First-principles data

Formula, Case, Functional, Remark, Stable defect charge from VBM to CBM of amorphous InGa3Zn2O8 [e]
Ge_Ga with added H near the a-Al2O3/a-InGa3Zn2O8 interface, 2.1 Å into the amorphous InGa3Zn2O8 from interface 1, r2SCAN, one site in one model; shallow levels aren't counted; includes a wider rearrangement of the stack, 2
V_O–F complex near the a-HfO2/a-InGa3Zn2O8 interface, 2.0 Å into the amorphous HfO2 from interface 1, HSE06, one site in one model; shallow levels aren't counted, 1